With DFT (PBEsol), we obtain for a film, in (110) orientation, of AlN (around 11 angstroms thick, outermost aluminum swapped out for scandium) a calculated direct band gap of 1.692 eV.
With DFT (PBEsol), we obtain for an ultrathin sheet of CdPbSn2Cl8 (remark: doubtful: it includes the strain energy of another functional's geometry) a ΔEf of -1.06 eV/atom.
With MACE-MPA-0 (machine-learned potential), we obtain for the bcc Ta(110) surface (18.5 Å thick layer) a surface formation energy of 2.21 J m-2. Experiment gives Ta (bcc, Im-3m) a mean surface energy of 2.9 J/m² (best value, extrapolated to 0 K).
With DFT (PBEsol), we obtain for cubic K2Sn2O3 (space group #199) a lattice parameter a of 8.316 Å.